MoPtNi2 [Pnma, orthorhombic], Au dopant on a Pt site, 1/8 substitution; r²SCAN; lattice constant a: 9.278 Å; cell length b: 4.313 Å; unit-cell edge length c: 5.153 Å; avg. dopant–NN distance (12 neighbors): 2.669 Å; relative change in mean atomic volume: 0.478 %
Y4RhNi(001) surface [C2/c, monoclinic], 5.0 Å thick film; r²SCAN; work function φ: 2.9 eV
TiV3 [Fm-3m, cubic]; GGA-PBEsol; density of electronic states g(E) within roughly 0.4 eV on either side of the Fermi level: 1.763 states/eV per atom
CaLaCo4Ge4(101) surface [P4/mmm, tetragonal], 3.7 Å thick film; GGA-PBEsol; work function φ: 4.6 eV